With r2SCAN meta-GGA, we obtain for tetragonal PtFe4 (I4/m) a resistivity × MFP, worst axis of 10.4 ×10⁻¹⁶ Ω m² and a spin polarisation of the current of 54 %.